Calculated properties

* dimerized Si(100)-(2×1) slab with one Si–OH and one Si–H bond per dimer (all Si–OH on the same side of the row), band of the N-C stretch of CH2 bonded to C and N (mixed with the N-C stretch of CH3 bonded to N; skeletal bend at Hf bonded to three N and O; one mode per cell) at the reacting site after the step O-H* + Hf(NEtMe)4 → O-Hf(NEtMe)3* + HNEtMe, 1.2 nm² per periodic cell: rev-vdW-DF2 (remark: the product may have lower forms) harmonic frequency 1131 1/cm
* β-phase Si$_3$N$_4$ (0001) surface with areal densities of 6.0 NH$_2$/nm² and 6.0 NH/nm², band of the rock of NH2 bonded to Si (the lower in wavenumber of 2 such; one mode per cell) at the reacting site after the step N-MoF5* + N2H4 → N-MoF4(NHNH2)* + HF (earlier: MoF6 binds at N-H and loses F as HF; one surface proton had also moved), 1.5 nm² per periodic cell: PBEsol (remark: such values missed their lab check in r2SCAN+rVV10; the product may have lower forms; less sure, as it couples to atoms that were held) harmonic frequency 740 1/cm